First-principles data

ScNbFe4 [P-6m2] was studied in PET-OMat-S (machine-learned potential), where its cell volume per atom equals 13.6 A^3/atom. Within PBEsol, hexagonal PtRu9 [#187] (-1% biaxial strain in the (10-10) plane) is found to have a cell volume per atom of 13.3 A^3/atom.